Calculated properties

formula & space group & theory & formation energy [eV/atom] \\
\hline
tetragonal RhSbO$_{4}$ & I4$_{1}$md, #109 & r2SCAN+U & -1.40 \\
orthorhombic AlKSb$_{4}$ & Pnma, #62 & HSE & -0.30 \\